{"compound": "pristine W(110)", "system": "reaction Hf(NEtMe)4 → Hf(NEtMe)3* + NEtMe* (Hf(NEtMe)4 = tetrakis(ethylmethylamido)hafnium) at a full inhibitor layer of butanethiol (bound by BuSH → C4H9* + S* + ½ H2; 2.7 per nm²), A = 1.48 nm² per cell", "method": "rev-vdW-DF2//r2SCAN+rVV10", "remark": "not checked against measurements; the inhibitors move aside, over an unknown barrier", "ΔETS (vs. separated reactants) [eV]": 1.38, "inhibitor-induced shift in transition-state energy (inhibited minus uninhibited surface, each at its best site) [eV]": 4.09, "reaction energy to the adsorbed products, relative to the separated reactants [eV]": 0.96}
{"compound": "silicon-rich hydrogenated amorphous silicon nitride (SiN:H) with 13% H (modelled as Si52N56H16)", "system": "reaction Si-H + HF → Si-F + H2 of one molecule with one Si-H bond, at one 1.49 Å bond picked for a low transition state, with the attacked Si bonded to 1 H, 2 N and 1 Si, and the leaving H to 1 Si", "method": "r2SCAN+rVV10", "remark": "barely checked against measurements; the glass is a bond-switching model; probably about 0.2 eV too low, to judge by coupled cluster on molecules", "energy of the activated complex relative to the free gas and the bare glass [eV]": 0.48, "reaction barrier measured from the molecule's most stable state beside the bond [eV]": 1.10}
{"compound": "m-ZrO2(-111) hydroxylated with 4.5 bridging OH nm⁻²", "system": "reaction O-H* + Hf(OtBu)4 → O-Hf(OtBu)3* + tBuOH (Hf(OtBu)4 = tetrakis(tert-butoxo)hafnium), A = 1.33 nm² per cell", "method": "ωB97M-V//r2SCAN+rVV10", "remark": "r2SCAN+rVV10 missed its lab check on barriers", "ΔETS (vs. separated reactants) [eV]": -2.30}
{"compound": "pristine Ru(0001)", "system": "reaction HfI4 → HfI3* + I* at a full inhibitor layer of butanethiol (bound by BuSH → C4H9S* + ½ H2; 5.7 per nm²), less one molecule per cell,, A = 1.57 nm² per cell", "method": "optB88-vdW//r2SCAN+rVV10", "remark": "not checked against measurements; the top may be a constrained point on the way into the layer", "ΔETS (vs. separated reactants) [eV]": 2.49, "inhibitor-induced shift in transition-state energy (inhibited minus uninhibited surface, each at its best site) [eV]": 7.13}